Calculated properties

Calculations on the (010) surface plane of zirconium niobium molybdenum carbide (Zr<sub>2</sub>NbMoC<sub>4</sub>) [C2/m] (d<sub>slab</sub> = 8.0 Å) with DFT (PBEsol) (remark: doubtful: it includes the strain energy of another functional's geometry) yield a γ<sub>surf</sub> of 3.15 J m-2.

With DFT (PBEsol), we obtain for the (110) surface plane of magnesium cadmium sulfide (MgCdS<sub>2</sub>) [P4/mmm] (d<sub>slab</sub> = 15.9 Å) a γ<sub>surf</sub> of 0.40 J m-2.